[DFT-PBE] MnZn₃ (P4/mmm), +1.6% (001) biaxial strain: density of electronic states g(E) within roughly 0.4 eV on either side of the Fermi level = 0.421 states/eV per atom, max. atomic spin moment ms = 2.881 Bohr magnetons, strain energy = 2.218 meV atom⁻¹, mean in-plane stress σ∥ (positive = tensile) = 1.732 GPa; vs measured: unstrained MnZn3 (α): ordered moment = 2.5 μB (for Mn, neutron diffraction)